DFT results

When Ge on Si's site next to interstitial Na in α-quartz SiO2 [P3221] (net spin 1 μB at charge 0 and 0 μB at charge -1, in a metastable form at charge 0) is calculated with HSE06 hybrid DFT (remark: it has rearranged away from the named sites; one charge is never the lowest (negative U); such values missed their lab check), the relaxation energy in charge state 0, from the equilibrium geometry of charge state -1 is 1.32 eV, the HR factor, q = 0, starting at the q = -1 geometry is 34, the ħω_eff, charge state q = 0, along the 0/-1 configuration coordinate is 31 meV, the relaxation energy in charge state -1, from the equilibrium geometry of charge state 0 is 1.42 eV, the HR factor, q = -1, starting at the q = 0 geometry is 37 and the ħω_eff, charge state q = -1, along the 0/-1 configuration coordinate is 32 meV.